First-principles data

CaGe2MgP4 in I-4; HSE06 hybrid DFT; computed lowest direct band-gap energy E_dir: 1.759 eV; directional harmonic mean hole mass ⟨1/mh*⟩⁻¹: 0.377 m_e